Simulation summary

gas-phase dissociative ionization SbCl3(thf) + e⁻ → SbCl2(thf) + Cl⁺ + 2 e⁻, thf: tetrahydrofuran; B2GP-PLYP-D3(BJ)//ωB97X-D3(BJ) (remark: not checked against measurements); thermochemical threshold Eth(0 K) 16.29 eV
the gas-phase dissociative ionization e⁻ + Fe(C6H6)(C4H6) → Fe(C4H6) + C6H6⁺ + 2 e⁻, ligand: butadiene; ωB97M-V//ωB97X-D3(BJ) (remark: not checked against measurements; the double hybrid and the other functionals disagree); thermochemical threshold Eth(0 K) 10.73 eV
Se(NiPr2)⁻ formation by electron attachment to gas-phase SeH(NiPr2) with loss of a neutral hydrogen atom; r2SCAN-D4//ωB97X-D3(BJ) (remark: not checked against measurements); thermochemical threshold Eth(0 K) 1.28 eV
NCO⁻ + Y(NCO)2 fragmentation channel in DEA to gaseous Y(NCO)3; r2SCAN-D4//ωB97X-D3(BJ) (remark: not checked against measurements); thermochemical threshold Eth(0 K) 1.83 eV
gas-phase DEA of the β-diketonate compound Pt(NH2)(acac) to neutral Pt(NH2) plus the free acetylacetonate anion, acac: acetylacetonato; B2GP-PLYP-D3(BJ)//ωB97X-D3(BJ) (remark: not checked against measurements); thermochemical threshold Eth(0 K) 0.86 eV
gas-phase dissociative electron attachment e⁻ + Al(OH)(Me-amd)2 → Al(OH)(Me-amd) + Me-amd⁻, Me-amd: N,N'-dimethylacetamidinato; B2GP-PLYP-D3(BJ)//ωB97X-D3(BJ) (remark: not checked against measurements); thermochemical threshold Eth(0 K) 3.09 eV
gas-phase dissociative ionization e⁻ + CoCp(CO)(thf) → Co(CO)(thf) + Cp⁺ + 2 e⁻, thf: tetrahydrofuran; B2GP-PLYP-D3(BJ)//ωB97X-D3(BJ) (remark: not checked against measurements; a ground state's spin is unsure; spin-contaminated; an electronic state is unsure); thermochemical threshold Eth(0 K) 11.11 eV
gas-phase dissociative electron attachment e⁻ + Mg(SiMe3)Cl → Mg(SiMe3) + Cl⁻; CCSD(T)//ωB97X-D3(BJ) (remark: not checked against measurements); thermochemical threshold Eth(0 K) 1.39 eV
gas-phase dissociative ionization e⁻ + WCl5(NEt2) → WCl5⁺ + NEt2 + 2 e⁻; r2SCAN-D4//ωB97X-D3(BJ) (remark: not checked against measurements); thermochemical threshold Eth(0 K) 10.52 eV
gas-phase dissociative electron attachment e⁻ + TaCl4(hfac) → TaCl4⁻ + hfac, hfac: hexafluoroacetylacetonato; PBE0-D3(BJ)//ωB97X-D3(BJ) (remark: not checked against measurements; a ground state's spin is unsure); thermochemical threshold Eth(0 K) 2.37 eV
gas-phase dissociative ionization e⁻ + SiF(NMe2)2 → SiF(NMe2)⁺ + NMe2 + 2 e⁻; CCSD(T)//ωB97X-D3(BJ) (remark: not checked against measurements); thermochemical threshold Eth(0 K) 10.80 eV
gas-phase dissociative ionization e⁻ + Zr(NMe2)3(O2CH) → Zr(NMe2)3 + O2CH⁺ (rearranged) + 2 e⁻; B2GP-PLYP-D3(BJ)//ωB97X-D3(BJ) (remark: not checked against measurements); thermochemical threshold Eth(0 K) 13.28 eV